First-principles data

With v2-sregTM, we obtain for ZrAuAl2 (P4/mmm) a density of states within about 0.4 eV of the Fermi level of 0.402 states/eV per atom.
Calculations on P substituting for N (next to 6 Hf) in Hf2Ti2VN5 (R-3m) (20% P) with HSE06 yield a density of states within about 0.4 eV of the Fermi level of 0.400 states/eV per atom.
With PBEsol, we obtain for La₇Bi₃N₂ (#139) a density of states within about 0.4 eV of the Fermi level of 0.780 states/eV per atom.
With HSE06, we obtain for TiPt₂Al (#123) (under -1% of biaxial strain in the (001) plane) a density of states within about 0.4 eV of the Fermi level of 0.423 states/eV per atom.
With r2SCAN-L, we obtain for Hg₃Mg₂S₄Se (#44) a density of states within about 0.4 eV of the Fermi level of 0.244 states/eV per atom.
Calculations on the Ge_Pd defect (site 1 of 2) in D022 NbPd₃ (#139) (16.7% Ge) with MS-B86bl yield a density of states within about 0.4 eV of the Fermi level of 0.601 states/eV per atom.
With r2SCAN+SOC, we obtain for the As_V defect in D022 vanadium trialuminide (1 in 9) a density of states within about 0.4 eV of the Fermi level of 0.311 states/eV per atom.
With PBEsol, we obtain for Fe₇Co (#139) a density of states within about 0.4 eV of the Fermi level of 0.872 states/eV per atom, a spin polarisation near the Fermi level of 22.37 % and a largest spin moment on one atom of 2.395 μB.